First-principles data

Boltzmann equation in r2SCAN+U predicts that MnF4 (space group Pna21) (temperature: 300) has a lattice thermal conductivity anisotropy κ_max/κ_min at room temperature (r2SCAN+U, BTE) of 1.38, an average phonon linewidth-to-frequency ratio at room temperature from the Boltzmann transport equation with r2SCAN+U of 4.7 % and a κC/(κP + κC) at room temperature (r2SCAN+U phonon BTE) of 56 %.